Calculated properties

the reaction HCHO* → HCO* + H* on Ir(111) precovered with 7.8 Cl per nm², 1.03 nm² cell by harmonic transition-state theory on r2SCAN+rVV10//rev-vdW-DF2 (remark: the same calculation in rev-vdW-DF2 missed its lab check on clean surfaces' barriers; the layer rearranges into a higher form than its reference, and a lower one may exist; the search may have missed a lower arrangement of the layer) -> log10(k_rev/s⁻¹) at 300 °C, per site at unit coverages 6.9